formula; space group; system; method; remark; result
clean monoclinic ZrO2(-111) slab; -; O atom (bonded to C, and to Zr of the surface) of intact adsorbed acetone, surface coverage 0.75 nm⁻²; r2SCAN on r2SCAN+rVV10 geometries; a bond of the surface opens; "Bader atomic charge q(O) in the electronic ground state -1.24 e; Q_Bader of O (final state, incl. core-hole charge) -0.73 e; Bader electrons gained by the adsorbate upon core-hole creation (overestimates the charge transfer) 0.35"
zinc-blende indium(III) phosphide; F-43m; interstitial Au, charge state +1; DFT (PBEsol); rough, as an atom is too loosely held to be harmonic; "minimum principal value of the onsite force-constant tensor Φ_ii of the gold atom 1.3 eV/Å²; on-site IFC of Au (intermediate axis) 5.8 eV/Å²; maximum principal value of the onsite force-constant tensor Φ_ii of the gold atom 5.8 eV/Å²"
bare rutile TiO2(110); -; ordered monolayer of the carboxylic acid C13H26O2 (R-COOH → RCOO* + H*, R = dodecyl, H* on a surface anion), 5.23 molecules per nm², 2 per cell; BEEF-vdW on rev-vdW-DF2 geometries; "not checked against measurements; sensitive to the slab's thickness; not every molecule is bonded to the surface; protons moved, so the layer isn't quite the equation's product"; per-molecule reaction energy ΔE_r (from the uncoated surface and gaseous reactant, ΔE_r < 0 favorable) -1.70 eV
AlTi2N; P63/mmc; interstitial Sb; optB86b-vdW on r2SCAN geometries; "not checked against measurements; it pushes an atom of Al off its site"; solution energy of Sb relative to bulk Sb 2.14 eV
vapour-phase ligand metathesis SiH2F2 + SiH4 → 2 SiH3F; -; -; transition-state theory with Eckart tunneling on PBE0-D3(BJ)//ωB97X-D3(BJ); not checked against measurements; "log₁₀[k_∞(100 °C)/(cm³ molec⁻¹ s⁻¹)] -35.2; log₁₀[k_∞(200 °C)/(cm³ molec⁻¹ s⁻¹)] -30.5; log₁₀[k_∞(300 °C)/(cm³ molec⁻¹ s⁻¹)] -27.4; log₁₀[k_∞(400 °C)/(cm³ molec⁻¹ s⁻¹)] -25.1"
elementary step SiH2Cl2(ads) → SiH2Cl(ads) + Cl(ads) on PF3-precovered (2.9 nm⁻²) δ-Ni2Si(100) with Ni termination, indexed in the b < a < c setting; -; surface cell area 1.05 nm²; RPBE//rev-vdW-DF2; "not checked against measurements; the layer rearranges into a higher form than its reference, and a lower one may exist; it may split as it lands"; reaction energy E_rxn, non-interacting separate adsorbates -0.39 eV
H interstitial in an amorphous In-Ge mixed oxide (In:Ge = 5:1 by moles of metal); -; 155-atom cell, configuration 2, Fermi energy at the conduction band edge, ½H2 reference; DFT (r2SCAN); "a learned potential made the glass; not checked against measurements"; ΔE_f(q = -1) at the lowest-energy site, with q = -1 limited to the hydride 1.23 eV
exchange reaction PtHCl(CO)2(g) + SiH4(g) → PtH2(CO)2(g) + SiH3Cl(g); -; -; ωB97M-V//ωB97X-D3(BJ); not checked against measurements; "reaction enthalpy ΔH_r (298 K) -45.1 kJ mol⁻¹; molar Gibbs energy change on reaction at 100 °C and a pressure of 1 bar -49.7 kJ mol⁻¹; molar Gibbs energy change on reaction at 200 °C and a pressure of 1 bar -51.3 kJ mol⁻¹; molar Gibbs energy change on reaction at 300 °C and a pressure of 1 bar -52.9 kJ mol⁻¹; molar Gibbs energy change on reaction at 400 °C and a pressure of 1 bar -54.7 kJ mol⁻¹"